First-principles data

compound; case; method; remark; Ru–O bond length [Å]; d_min(Ru–Ru) [Å]; d_max(Ru–Ru) [Å]; interatomic distance of the Ru-O bond (substrate to adsorbate) [Å]
(2×2)-O/Ru(0001) (0.25 ML, hcp hollow); "surface Ru atom (bonded to O and 9 Ru, and to O of the adsorbate; 0.9 Å below the adsorbate-free surface's top heavy atom) beside intact adsorbed Hf(MeCp)2Me(OMe), coverage 0.57 per nm²"; r²SCAN+rVV10; at best metastable, as a reacted form is lower; 2.12; 2.55; 2.92; 2.21